compound & case & functional & remark & result \\
\hline
bare Cu(111) slab & Br atom (bonded to Al, and to 2 Cu of the surface) of intact adsorbed AlBr3, θ = 1.14 nm⁻² & r²SCAN ΔSCF on r²SCAN+rVV10 geometries & its lab check passed, but had no case like this & BE(Br 3d5/2) relative to the Fermi edge with single-line experimental calibration 69.00 eV \\
bare Ru(0001) slab & Br atom (bonded to 3 Ru of the surface) of reacted HBr (split into Br (on Ru) and H (on Ru)), θ = 0.99 nm⁻² & r²SCAN ΔSCF on r²SCAN+rVV10 geometries & other products may be lower & BE(Br 3d5/2) relative to the Fermi edge with single-line experimental calibration 69.30 eV \\
bare Ir(111) & Br atom (bonded to 3 Ir of the surface) of adsorbed atomic Br, coverage 0.98 per nm² & r²SCAN ΔSCF on r²SCAN+rVV10 geometries & - & BE(Br 3d5/2) relative to the Fermi edge with single-line experimental calibration 69.26 eV \\
(101) surface of α-cristobalite SiO2 with a single-silanol density of 4.9 nm⁻² & Br atom (bonded to Al) of intact adsorbed AlBr3, θ = 0.61 nm⁻² & HSE06 ΔSCF on r²SCAN+rVV10 geometries & its lab check passed, but had no case like this & Br 3d5/2 BE (vs. E_vac of the adsorbate-free surface, one-point calibration to experiment) 74.90 eV \\
bare Rh(111) slab & Br atom (bonded to 3 Rh of the surface; one of 2 alike) of reacted Br2 (split into 2 × Br (on Rh)), θ = 1.01 nm⁻² & r²SCAN ΔSCF on r²SCAN+rVV10 geometries & other products may be lower & BE(Br 3d5/2) relative to the Fermi edge with single-line experimental calibration 69.04 eV \\
amorphous Al2O3 with 7.2 OH per nm² & Br atom (bonded to Ti; one of 2 alike) of intact adsorbed TiBr4, coverage 0.90 per nm² & HSE06 ΔSCF on r²SCAN+rVV10 geometries & its lab check passed, but had no case like this; one small patch, and a learned potential made the glass; the surface is metastable, as it has a lower form; partly dissociated, with a bond stretched by over 18%; a bond of the surface opens & Br 3d5/2 BE (vs. E_vac of the adsorbate-free surface, one-point calibration to experiment) 73.15 eV \\
amorphous HfO2 bearing 6.7 OH groups per square nanometer & Br atom (no bond to the surface; accepting 5 H bonds from O) of reacted HBr (split into Br (with no bond to the surface) and H (on O)), θ = 0.84 nm⁻² & HSE06 ΔSCF on r²SCAN+rVV10 geometries & its lab check passed, but had no case like this; one small patch, and a learned potential made the glass; other products may be lower & Br 3d5/2 BE (vs. E_vac of the adsorbate-free surface, one-point calibration to experiment) 72.57 eV \\
(111)-oriented TiN with O on every N site of the next growth layer and H attached to one of every three such O atoms & Br atom (no bond to the surface; accepting 2 H bonds from O) of reacted HBr (split into Br (with no bond to the surface) and H (on O)), θ = 1.08 nm⁻² & RPBE ΔSCF on r²SCAN+rVV10 geometries & its lab check passed, but had no case like this; an idealized termination; other products may be lower & BE(Br 3d5/2) relative to the Fermi edge with single-line experimental calibration 68.02 eV \\